PET-OMat-S (machine-learned potential) gives the (11-20) surface of CuPt-ordered AlGaAs<sub>2</sub> (space group R3m) (4.1 Å thick film) a surface energy of 0.5 J/m².
LDA predicts that the (10-10) surface of ZnMgSe<sub>2</sub> (space group P6<sub>3</sub>mc) (7.2 Å thick film) has a surface energy of 0.6 J/m².